First-principles data

r2SCAN+rVV10 run on C₃H₄CuN₃S [P2₁/c] finished: absolute value of eQV_zz/h at the sulfur nucleus = 35.7 MHz, frequency of the uppermost S NQR line = 18.0 MHz
r2SCAN run on InNb₁₅ [Pm-3m] finished: modulus of rigidity (G) = 35.0 GPa, Young's modulus E = 98.1 GPa, Poisson's ratio ν = 0.40, theoretical density = 8.58 g/cm^3, B = 168 GPa, elastic anisotropy index Aᵁ = 0.84
HSE06 run on Ca₂TlNaCl₈ [P2/m] finished: calculated direct gap E_g^dir = 3.38 eV, calculated band gap with SOC = 3.27 eV, calculated minimum direct band gap with spin-orbit coupling = 3.37 eV
r2SCAN run on Pt₅TiSb [P4/mmm] finished: interband part of Im ε(ω) at a photon energy of 0.5 eV = 27, interband part of Im ε(ω) at a photon energy of 0.75 eV = 31, interband part of Im ε(ω) at a photon energy of 1 eV = 27, interband part of Im ε(ω) at a photon energy of 1.25 eV = 42, interband part of Im ε(ω) at a photon energy of 1.5 eV = 49, interband part of Im ε(ω) at a photon energy of 2 eV = 43